Computed values

Ta2NbWB4 in No. 38 | r2SCAN meta-GGA | electrons per atom (filled shells, B 2p) 2.5 | band centre from the Fermi level (filled shells, B 2p) -5.18 eV